First-principles data

At the r2SCAN + Landauer transport level, Co on the Sc site at the Σ5 (310)[001] symmetric tilt grain boundary of L1_2 Al₃Sc (with 0.95 solute atoms per square nanometre) (remark: this method missed its lab check on pure metals' clean boundaries; may not be converged) shows a specific resistance added to the clean boundary's of 0.32 fΩ m², a specific resistance of 2.11 fΩ m², a mean electron reflection probability of 55.0 % and a Landauer conductance per area of 0.2603 ×10¹⁵ S/m².
At the LAK + Landauer transport level, Ag at the Σ3 (112) symmetric tilt boundary with a [11̄0] tilt axis in fcc iridium (on Ir sites, solute coverage 1.38 atoms/nm²) (remark: the same calculation in r2SCAN missed its lab check on pure metals' clean boundaries; may not be converged) shows a specific resistance added to the clean boundary's of 0.010 fΩ m², a specific resistance of 0.613 fΩ m², a mean electron reflection probability of 54.6 % and a Landauer conductance per area of 0.8905 ×10¹⁵ S/m².
At the PBEsol + Landauer transport level, Mn at the Σ19 (331)[11̄0] symmetric tilt CSL boundary in fcc Cu (on Cu sites, solute coverage 3.59 atoms/nm²) (remark: the same calculation in r2SCAN missed its lab check on pure metals' clean boundaries; what a magnetic solute adds depends strongly on the functional; may not be converged) shows a specific resistance added to the clean boundary's of 0.13 fΩ m², a specific resistance of 0.382 fΩ m², a mean electron reflection probability of 30.7 % and a Landauer conductance per area of 0.8024 ×10¹⁵ S/m².
According to LAK + Landauer transport, Sc at the Σ7(321)[1̄11] symmetric tilt GB in bcc Mo (on Mo sites, solute coverage 5.38 atoms/nm²) (remark: the same calculation in r2SCAN missed its lab check on pure metals' clean boundaries; the solute changed the boundary's structure; may not be converged) has a specific resistance added to the clean boundary's of 0.178 fΩ m², a specific resistance of 0.980 fΩ m², a mean electron reflection probability of 52.9 % and a Landauer conductance per area of 0.5399 ×10¹⁵ S/m².
According to PBEsol + Landauer transport, Ru at the Σ3 (111)[11̄0] symmetric tilt grain boundary in bcc W (on W sites, solute coverage 2.87 atoms/nm²) (remark: the same calculation in r2SCAN missed its lab check on pure metals' clean boundaries; the functionals differ widely on the added resistance; may not be converged) has a specific resistance added to the clean boundary's of 0.020 fΩ m², a specific resistance of 1.43 fΩ m², a mean electron reflection probability of 57.1 % and a Landauer conductance per area of 0.3989 ×10¹⁵ S/m².
According to PBEsol + Landauer transport, Mg at the (10-13)[1-210] symmetric tilt grain boundary in hcp Ru (substituting for Ru, 4.5 solute atoms per nm²) (remark: the same calculation in r2SCAN missed its lab check on pure metals' clean boundaries; may not be converged) has a specific resistance added to the clean boundary's of 0.347 fΩ m², a specific resistance of 0.667 fΩ m², a mean electron reflection probability of 53.8 % and a Landauer conductance per area of 0.8064 ×10¹⁵ S/m².
At the r2SCAN + Landauer transport level, a CsCl-type RuAl bicrystal with Ti-for-Al substitution at its Σ5 (210)[001] symmetric tilt boundary (with 0.84 solute atoms per square nanometre) (remark: this method missed its lab check on pure metals' clean boundaries; the solute hardly binds there; the solute's site lies off the boundary plane; may not be converged) shows a specific resistance added to the clean boundary's of 0.040 fΩ m², a specific resistance of 1.85 fΩ m², a mean electron reflection probability of 71.2 % and a Landauer conductance per area of 0.3852 ×10¹⁵ S/m².